Computed values

Rh2BeP2 [P42/nmc], element: Rh / r2SCAN, initial state alone / mean initial-state estimate of the Rh 3d5/2 binding energy: 307.36 eV / range of the initial-state estimates of Rh 3d5/2 over the sites: 0.00 eV
CaRh2P2 [No. 139], element: Rh / r2SCAN, initial state alone / mean initial-state estimate of the Rh 3d5/2 binding energy: 307.21 eV / range of the initial-state estimates of Rh 3d5/2 over the sites: 0.00 eV